First-principles data

Mo5Ge3 (P6_3/mcm)
functional: r2SCANh
Mo spin magnetic moment m_s: 0.48 μ_B